DFT results

## AlP:O (F-43m, N_O = 3.8×10²⁰ cm⁻³, 1.56% of P sites), periodically repeated neutral impurity with 3m point symmetry, at the pure host's r2SCAN lattice constants, SOC not included
r²SCAN results
remark: not checked against measurements
calculated mean height above the valence band edge of the majority-spin impurity band in the forbidden gap: 1.30 eV
calculated lowest energy of the dopant-induced majority-spin band in the gap, referenced to the top of the valence band: 1.12 eV
calculated upper limit of the majority-spin band of impurity gap states above the valence-band maximum (VBM): 1.35 eV
proportion of majority-spin in-gap impurity band states occupied by electrons: 100 %
degree of localisation on O of the majority-spin impurity band in the gap: 13 %
projection of the spin-up (majority) in-gap impurity band onto the atoms adjacent to O: 35 %

## cubic BN (F-43m) with Cd/(Cd+B) = 3.12% (2.7×10²¹ cm⁻³), neutral dopants on a regular lattice, r2SCAN cell of the dopant-free crystal, SOC off
TASK on r2SCAN geometries results
remark: not checked against measurements; the valence band edge is ill-defined
calculated mean height above the valence band edge of the majority-spin impurity band in the forbidden gap: 0.40 eV
calculated lowest energy of the dopant-induced majority-spin band in the gap, referenced to the top of the valence band: 0.29 eV
calculated upper limit of the majority-spin band of impurity gap states above the valence-band maximum (VBM): 0.57 eV
proportion of majority-spin in-gap impurity band states occupied by electrons: 100 %
degree of localisation on Cd of the majority-spin impurity band in the gap: 18 %
projection of the spin-up (majority) in-gap impurity band onto the atoms adjacent to Cd: 40 %

## Mo-site-doped 2H-MoTe2 (P63/mmc) with an atomic ratio Sn/(Mo + Sn) of 4.17% (5.4×10²⁰ cm⁻³), ordered uncharged dopants in a bulk layered crystal, r2SCAN+rVV10-optimized lattice of the undoped material, spin-orbit effects ignored
r2SCAN on r2SCAN+rVV10 geometries results
remark: not checked against measurements
calculated mean height above the valence band edge of the majority-spin impurity band in the forbidden gap: 0.81 eV
calculated lowest energy of the dopant-induced majority-spin band in the gap, referenced to the top of the valence band: 0.63 eV
calculated upper limit of the majority-spin band of impurity gap states above the valence-band maximum (VBM): 0.90 eV
proportion of majority-spin in-gap impurity band states occupied by electrons: 0.0 %
degree of localisation on Sn of the majority-spin impurity band in the gap: 0.0 %
projection of the spin-up (majority) in-gap impurity band onto the atoms adjacent to Sn: 2 %

## CdTe:In (F-43m, N_In = 9.0×10²⁰ cm⁻³, 6.25% of Cd sites), periodic impurity array (q = 0), undoped r2SCAN+rVV10 latt. params., w/o SOC
TASK on r2SCAN geometries results
remark: not checked against measurements; its carriers are neither clearly free nor bound
calculated mean height above the valence band edge of the majority-spin impurity band in the forbidden gap: 1.80 eV
calculated lowest energy of the dopant-induced majority-spin band in the gap, referenced to the top of the valence band: 1.45 eV
calculated upper limit of the majority-spin band of impurity gap states above the valence-band maximum (VBM): 1.86 eV
proportion of majority-spin in-gap impurity band states occupied by electrons: 99 %
degree of localisation on In of the majority-spin impurity band in the gap: 27 %
projection of the spin-up (majority) in-gap impurity band onto the atoms adjacent to In: 53 %

## Si3Ge (P-4m2) with Mn on 6.25% of the Ge sites (7.5×10²⁰ cm⁻³), ordered alloy, periodic array of neutral dopants, at the undoped r2SCAN lattice, no spin-orbit coupling
TASK on r2SCAN geometries results
remark: not checked against measurements; its carriers are neither clearly free nor bound; the valence band edge is ill-defined
calculated mean height above the valence band edge of the majority-spin impurity band in the forbidden gap: 0.34 eV
calculated lowest energy of the dopant-induced majority-spin band in the gap, referenced to the top of the valence band: 0.12 eV
calculated upper limit of the majority-spin band of impurity gap states above the valence-band maximum (VBM): 0.65 eV
proportion of majority-spin in-gap impurity band states occupied by electrons: 3 %
degree of localisation on Mn of the majority-spin impurity band in the gap: 24 %
projection of the spin-up (majority) in-gap impurity band onto the atoms adjacent to Mn: 25 %

## Fd-3m diamond doped to a level of 2.8×10²¹/cm³ by replacing 1.56% of its C with Al, neutral dopants on a regular lattice, r2SCAN cell of the dopant-free crystal, SOC off
HSE06 on r2SCAN geometries results
remark: not checked against measurements; its carriers are neither clearly free nor bound; the valence band edge is ill-defined
calculated mean height above the valence band edge of the majority-spin impurity band in the forbidden gap: 0.12 eV
calculated lowest energy of the dopant-induced majority-spin band in the gap, referenced to the top of the valence band: -0.23 eV
calculated upper limit of the majority-spin band of impurity gap states above the valence-band maximum (VBM): 0.50 eV
proportion of majority-spin in-gap impurity band states occupied by electrons: 97 %
degree of localisation on Al of the majority-spin impurity band in the gap: 11 %
projection of the spin-up (majority) in-gap impurity band onto the atoms adjacent to Al: 29 %

## Bi-doped 4H-SiC (P6₃mc, 0.781% of Si sites substituted, 3.8×10²⁰ cm⁻³), neutral dopant in a periodic supercell, quasi-cubic site with 4 C neighbors, undoped r2SCAN lattice parameters, 3m site symmetry, without SOC
TASK on r2SCAN geometries results
remark: not checked against measurements; another form is close in energy, and other methods may prefer it
calculated mean height above the valence band edge of the majority-spin impurity band in the forbidden gap: 2.62 eV
calculated lowest energy of the dopant-induced majority-spin band in the gap, referenced to the top of the valence band: 2.38 eV
calculated upper limit of the majority-spin band of impurity gap states above the valence-band maximum (VBM): 2.74 eV
proportion of majority-spin in-gap impurity band states occupied by electrons: 91 %
degree of localisation on Bi of the majority-spin impurity band in the gap: 31 %
projection of the spin-up (majority) in-gap impurity band onto the atoms adjacent to Bi: 40 %

## α-Ga2O3:Ti (R-3c) with Ti_Ga on 6.25% of Ga sites, 2.6×10²¹ cm⁻³, neutral-dopant supercell, cell held at the pristine r2SCAN lattice, point symmetry 1 at the site, spin-orbit coupling omitted
HSE06 on r2SCAN geometries results
remark: not checked against measurements; another form is close in energy, and other methods may prefer it
calculated mean height above the valence band edge of the majority-spin impurity band in the forbidden gap: 3.28 eV
calculated lowest energy of the dopant-induced majority-spin band in the gap, referenced to the top of the valence band: 3.26 eV
calculated upper limit of the majority-spin band of impurity gap states above the valence-band maximum (VBM): 3.29 eV
proportion of majority-spin in-gap impurity band states occupied by electrons: 100 %
degree of localisation on Ti of the majority-spin impurity band in the gap: 86 %
projection of the spin-up (majority) in-gap impurity band onto the atoms adjacent to Ti: 8 %

## γ-InSe (R3m) doped with Sn on 6.25% of the In sites (1.1×10²¹ cm⁻³), bulk, neutral dopants in a periodic supercell, site with 3 Se and 1 In neighbors above the layer midplane (along z), pristine r2SCAN+rVV10 lattice constants, 3m site symmetry, SOC neglected
TASK on r2SCAN+rVV10 geometries results
remark: not checked against measurements; another form is close in energy, and other methods may prefer it; its carriers are neither clearly free nor bound
calculated mean height above the valence band edge of the majority-spin impurity band in the forbidden gap: 1.31 eV
calculated lowest energy of the dopant-induced majority-spin band in the gap, referenced to the top of the valence band: 0.67 eV
calculated upper limit of the majority-spin band of impurity gap states above the valence-band maximum (VBM): 1.59 eV
proportion of majority-spin in-gap impurity band states occupied by electrons: 77 %
degree of localisation on Sn of the majority-spin impurity band in the gap: 23 %
projection of the spin-up (majority) in-gap impurity band onto the atoms adjacent to Sn: 52 %

## heavily lead-doped GaN (P63mc, 2.78% of the gallium replaced, 1.2×10²¹ dopant atoms/cm³), neutral dopants on a regular lattice, r2SCAN cell of the dopant-free crystal, SOC off
TASK on r2SCAN geometries results
remark: not checked against measurements
calculated mean height above the valence band edge of the majority-spin impurity band in the forbidden gap: 2.19 eV
calculated lowest energy of the dopant-induced majority-spin band in the gap, referenced to the top of the valence band: 1.86 eV
calculated upper limit of the majority-spin band of impurity gap states above the valence-band maximum (VBM): 2.26 eV
proportion of majority-spin in-gap impurity band states occupied by electrons: 100 %
degree of localisation on Pb of the majority-spin impurity band in the gap: 32 %
projection of the spin-up (majority) in-gap impurity band onto the atoms adjacent to Pb: 53 %

## 3C-SiC:Zn (F-43m, 1.56% of Si sites, [Zn] = 7.6×10²⁰ cm⁻³), neutral dopants on a regular lattice, r2SCAN cell of the dopant-free crystal, SOC off
TASK on r2SCAN geometries results
remark: not checked against measurements; the valence band edge is ill-defined
calculated mean height above the valence band edge of the majority-spin impurity band in the forbidden gap: 0.07 eV
calculated lowest energy of the dopant-induced majority-spin band in the gap, referenced to the top of the valence band: 0.00 eV
calculated upper limit of the majority-spin band of impurity gap states above the valence-band maximum (VBM): 0.14 eV
proportion of majority-spin in-gap impurity band states occupied by electrons: 100 %
degree of localisation on Zn of the majority-spin impurity band in the gap: 9 %
projection of the spin-up (majority) in-gap impurity band onto the atoms adjacent to Zn: 26 %

## Re-substituted InGaZnO4 (R3m, 11.1% of the In sublattice, 1.4×10²¹ cm⁻³), crystal with separate Ga and Zn layers, neutral dopants in a periodic supercell, undoped r2SCAN lattice parameters, without SOC
TASK on r2SCAN geometries results
remark: not checked against measurements
calculated mean height above the valence band edge of the majority-spin impurity band in the forbidden gap: 0.77 eV
calculated lowest energy of the dopant-induced majority-spin band in the gap, referenced to the top of the valence band: 0.60 eV
calculated upper limit of the majority-spin band of impurity gap states above the valence-band maximum (VBM): 0.87 eV
proportion of majority-spin in-gap impurity band states occupied by electrons: 100 %
degree of localisation on Re of the majority-spin impurity band in the gap: 65 %
projection of the spin-up (majority) in-gap impurity band onto the atoms adjacent to Re: 19 %

## Mo-site-doped 2H-MoS2 (P63/mmc) with an atomic ratio Sn/(Mo + Sn) of 4.17% (7.7×10²⁰ cm⁻³), bulk, supercell with neutral dopants, fixed undoped r2SCAN+rVV10 lattice, Wyckoff site symmetry mm2, spin-orbit coupling omitted
HSE06 on r2SCAN+rVV10 geometries results
remark: not checked against measurements; another form is close in energy, and other methods may prefer it; the valence band edge is ill-defined
calculated mean height above the valence band edge of the majority-spin impurity band in the forbidden gap: 1.31 eV
calculated lowest energy of the dopant-induced majority-spin band in the gap, referenced to the top of the valence band: 1.03 eV
calculated upper limit of the majority-spin band of impurity gap states above the valence-band maximum (VBM): 1.42 eV
proportion of majority-spin in-gap impurity band states occupied by electrons: 0.0 %
degree of localisation on Sn of the majority-spin impurity band in the gap: 0.0 %
projection of the spin-up (majority) in-gap impurity band onto the atoms adjacent to Sn: 3 %